DFT results

1. hydroxylated m-HfO₂(1̄11) slab with 2.3 singly coordinated and 2.3 bridge-bonded OH groups per nm² of surface, Cl atom (bonded to Al, and to Hf of the surface) of intact adsorbed AlMe2Cl, coverage 0.76 per nm²: r2SCAN on r2SCAN+rVV10 geometries ground-state partial charge on Cl from Bader analysis -0.79 e, final-state partial charge on Cl from Bader analysis, including the charge of the core hole -0.02 e, Bader electrons gained by the adsorbate upon core-hole creation (overestimates the charge transfer) 0.16
2. pristine (0001) facet of α-phase Al₂O₃, Cl atom (bonded to Si, and to Al of the surface) of intact adsorbed SiCl4, coverage 0.73 per nm²: r2SCAN on r2SCAN+rVV10 geometries (remark: at best metastable, as a reacted form is lower) ground-state partial charge on Cl from Bader analysis -0.75 e, final-state partial charge on Cl from Bader analysis, including the charge of the core hole -0.02 e, Bader electrons gained by the adsorbate upon core-hole creation (overestimates the charge transfer) 0.10
3. clean TiN(100) slab, Cl atom (bonded to Mo) of intact adsorbed MoCl5, coverage 0.86 per nm²: r2SCAN on r2SCAN+rVV10 geometries (remark: may be in another magnetic state) ground-state partial charge on Cl from Bader analysis -0.53 e
4. clean Ir(111) surface, Cl atom (bonded to Ga, and to Ir of the surface; one of 2 alike) of intact adsorbed GaCl3, coverage 0.98 per nm²: r2SCAN on r2SCAN+rVV10 geometries (remark: at best metastable, as a reacted form is lower) ground-state partial charge on Cl from Bader analysis -0.47 e, final-state partial charge on Cl from Bader analysis, including the charge of the core hole 0.01 e, Bader electrons gained by the adsorbate upon core-hole creation (overestimates the charge transfer) 0.62
5. F-terminated Si(100)-(2×1) (one F per dimer atom), Cl atom (bonded to Si of the surface) of reacted SiHCl3 (split into Cl2FHSi (with F from the slab, with no bond to the surface) and Cl (on Si)), coverage 0.85 per nm²: r2SCAN on r2SCAN+rVV10 geometries (remark: other products may be lower) ground-state partial charge on Cl from Bader analysis -0.72 e, final-state partial charge on Cl from Bader analysis, including the charge of the core hole -0.01 e, Bader electrons gained by the adsorbate upon core-hole creation (overestimates the charge transfer) 0.25
6. SiO₂ (amorphous, dried, strained and exposed Si, free OH: 1.4/nm²), Cl atom (bonded to Mo; Cl-Mo 2.30 Å; one of 2 alike) of intact adsorbed MoOCl4, coverage 0.69 per nm²: r2SCAN on r2SCAN+rVV10 geometries (remark: one small patch, and a learned potential made the glass; the surface is metastable, as it has a lower form; at best metastable, as a reacted form is lower) ground-state partial charge on Cl from Bader analysis -0.41 e
7. O-covered Mo(110) (0.50 ML, threefold sites, 2×1), Cl atom (bonded to Si, and to Mo of the surface) of intact adsorbed SiMe3Cl, coverage 0.89 per nm²: r2SCAN on r2SCAN+rVV10 geometries (remark: at best metastable, as a reacted form is lower) ground-state partial charge on Cl from Bader analysis -0.75 e, final-state partial charge on Cl from Bader analysis, including the charge of the core hole -0.09 e, Bader electrons gained by the adsorbate upon core-hole creation (overestimates the charge transfer) 0.30
8. clean Cu(111) surface, Cl atom (bonded to 3 Cu of the surface) of reacted SiMeCl3 (split into CH3Cl2Si (on Cu) and Cl (on Cu)), coverage 1.14 per nm²: r2SCAN on r2SCAN+rVV10 geometries (remark: other products may be lower) ground-state partial charge on Cl from Bader analysis -0.54 e, final-state partial charge on Cl from Bader analysis, including the charge of the core hole -0.03 e, Bader electrons gained by the adsorbate upon core-hole creation (overestimates the charge transfer) 0.55
9. bare C54-phase TiSi₂(001), Cl atom (in ClMoO2; bonded to Mo, and to Ti of the surface) of reacted MoO2Cl2 (split into ClMoO2 (on Si and Ti) and Cl (on Ti)), coverage 0.64 per nm²: r2SCAN on r2SCAN+rVV10 geometries (remark: the thin slab distorts; the surface is metastable, as it has a lower form; other products may be lower) ground-state partial charge on Cl from Bader analysis -0.65 e, final-state partial charge on Cl from Bader analysis, including the charge of the core hole -0.07 e, Bader electrons gained by the adsorbate upon core-hole creation (overestimates the charge transfer) 0.63
10. Ru(0001), with a quarter layer of O in hcp hollows (2×2), Cl atom (in ClMoO2; bonded to Mo, and to Ru of the surface) of the adsorbed product of the step MoO2Cl2 → MoO2Cl* + Cl*, coverage 0.99 per nm²: r2SCAN on r2SCAN+rVV10 geometries (remark: the product may have lower forms) ground-state partial charge on Cl from Bader analysis -0.49 e, final-state partial charge on Cl from Bader analysis, including the charge of the core hole 0.00 e, Bader electrons gained by the adsorbate upon core-hole creation (overestimates the charge transfer) 0.67
11. clean GaN(101̄0) slab, Cl atom (in Cl3Hf; bonded to Hf) of the adsorbed product of the step HfCl4 → HfCl3* + Cl*, coverage 1.01 per nm²: r2SCAN on r2SCAN+rVV10 geometries (remark: the product may have lower forms) ground-state partial charge on Cl from Bader analysis -0.58 e, final-state partial charge on Cl from Bader analysis, including the charge of the core hole 0.11 e, Bader electrons gained by the adsorbate upon core-hole creation (overestimates the charge transfer) 0.29
12. amorphous InGaZnO₄ bearing 6.9 OH groups per square nanometer, Cl atom (bonded to Ga of the surface) of reacted SiH2Cl2 (split into ClH2Si (on O) and Cl (on Ga)), coverage 0.86 per nm²: r2SCAN on r2SCAN+rVV10 geometries (remark: one small patch, and a learned potential made the glass; the surface is metastable, as it has a lower form; other products may be lower) ground-state partial charge on Cl from Bader analysis -0.63 e, final-state partial charge on Cl from Bader analysis, including the charge of the core hole 0.11 e, Bader electrons gained by the adsorbate upon core-hole creation (overestimates the charge transfer) 0.24
13. trigonal Ta₂N in P3̄1m, Clᵢ diffusion, at rest Cl takes a site of N and pushes that atom out, at the highest saddle for diffusion in three dimensions, Cl next to 4 Ta and 3 N: r²SCAN net Bader charge of chlorine -0.86 e, Cl Bader volume 13.9 Å³
14. clean Rh(111) surface, Cl atom (bonded to Hf, and to Rh of the surface; one of 3 alike) of intact adsorbed HfCl4, coverage 1.01 per nm²: r2SCAN on r2SCAN+rVV10 geometries ground-state partial charge on Cl from Bader analysis -0.55 e, final-state partial charge on Cl from Bader analysis, including the charge of the core hole -0.02 e, Bader electrons gained by the adsorbate upon core-hole creation (overestimates the charge transfer) 0.59, range of initial-state Cl 2p3/2 core-level shifts among like atoms (max − min) 0.15 eV
15. beta-Ga2O3 in C2/m, C on O's site next to Cl on O's site, charge +1, on the O site with 3 Ga at 1.84 to 1.94 Å, atom: Cl with 3 Ga at 2.27 to 2.42 Å and 5 O at 2.84 to 2.92 Å, part of the defect: r²SCAN ground-state q_Bader(Cl) -0.64 e
16. clean MgO(100) slab, Cl atom (bonded to Al, and to Mg of the surface; one of 2 alike) of intact adsorbed AlCl3, coverage 0.71 per nm²: r2SCAN on r2SCAN+rVV10 geometries ground-state partial charge on Cl from Bader analysis -0.83 e, final-state partial charge on Cl from Bader analysis, including the charge of the core hole -0.02 e, Bader electrons gained by the adsorbate upon core-hole creation (overestimates the charge transfer) 0.12
17. cubic Al₃Sc in Pm3̄m, chlorine interstitial (Clᵢ), another low site, Cl next to 3 Al and 1 Sc, 1.67 Å from the nearest ideal Al site: r²SCAN net Bader charge of chlorine -1.39 e, Cl Bader volume 19.6 Å³
18. bare monoclinic ZrO2(-111), Cl atom (bonded to 2 Zr of the surface) of the adsorbed product of the step HfCl4 → HfCl3* + Cl*, coverage 0.75 per nm²: r2SCAN on r2SCAN+rVV10 geometries (remark: the product may have lower forms) ground-state partial charge on Cl from Bader analysis -0.69 e, final-state partial charge on Cl from Bader analysis, including the charge of the core hole 0.02 e, Bader electrons gained by the adsorbate upon core-hole creation (overestimates the charge transfer) 0.23
19. clean RuAl(110) slab, Cl atom (bonded to Si, and to Ru of the surface; one of 2 alike) of intact adsorbed SiMeCl3, coverage 1.00 per nm²: r2SCAN on r2SCAN+rVV10 geometries (remark: at best metastable, as a reacted form is lower) ground-state partial charge on Cl from Bader analysis -0.74 e, final-state partial charge on Cl from Bader analysis, including the charge of the core hole -0.15 e, Bader electrons gained by the adsorbate upon core-hole creation (overestimates the charge transfer) 0.46
20. Si-terminated bare CoSi₂(111) surface (outermost trilayer Si-Co-Si), Cl atom (in Cl3Mo; bonded to Mo, and to Si of the surface; one of 3 alike) of reacted MoCl5 (split into Cl3Mo (on Co and Si), Cl (on Co and Si) and Cl (on Si)), coverage 0.91 per nm²: r2SCAN on r2SCAN+rVV10 geometries (remark: other products may be lower) ground-state partial charge on Cl from Bader analysis -0.68 e, final-state partial charge on Cl from Bader analysis, including the charge of the core hole -0.07 e, Bader electrons gained by the adsorbate upon core-hole creation (overestimates the charge transfer) 0.60, range of initial-state Cl 2p3/2 core-level shifts among like atoms (max − min) 0.10 eV
21. clean (010)-oriented NiSi surface (Pnma convention, b shorter than a and c), Cl atom (in Cl4Mo; bonded to Mo, and to Ni of the surface) of reacted MoCl5 (split into Cl4Mo (on Ni and Si) and Cl (on Si)), coverage 0.89 per nm²: r2SCAN on r2SCAN+rVV10 geometries (remark: the thin slab distorts; the surface is metastable, as it has a lower form; other products may be lower) ground-state partial charge on Cl from Bader analysis -0.57 e, final-state partial charge on Cl from Bader analysis, including the charge of the core hole -0.02 e, Bader electrons gained by the adsorbate upon core-hole creation (overestimates the charge transfer) 0.65
22. clean W(110) surface, Cl atom (bonded to 3 W of the surface) of the adsorbed product of the step MoCl5 → MoCl4* + Cl*, coverage 0.88 per nm²: r2SCAN on r2SCAN+rVV10 geometries (remark: the product may have lower forms) ground-state partial charge on Cl from Bader analysis -0.64 e, final-state partial charge on Cl from Bader analysis, including the charge of the core hole -0.12 e, Bader electrons gained by the adsorbate upon core-hole creation (overestimates the charge transfer) 0.54
23. cubic CdTe in F4̄3m, Cl replacing Te at the coherent twin interface with (111) twin plane, a rotation twin, charge +1: r²SCAN QTAIM charge of Cl in the site adjacent to the fault plane -0.69 e, distance between chlorine and its closest atom, for Cl on the site nearest the fault plane 2.905 Å, QTAIM charge of Cl at a site remote from the fault -0.69 e, nearest-neighbor distance of Cl far from the fault 2.907 Å
24. clean GaAs(110) slab, Cl atom (bonded to Ga of the surface) of the adsorbed product of the step HfCl4 → HfCl3* + Cl*, coverage 0.74 per nm²: r2SCAN on r2SCAN+rVV10 geometries (remark: the product may have lower forms) ground-state partial charge on Cl from Bader analysis -0.62 e, final-state partial charge on Cl from Bader analysis, including the charge of the core hole 0.05 e, Bader electrons gained by the adsorbate upon core-hole creation (overestimates the charge transfer) 0.25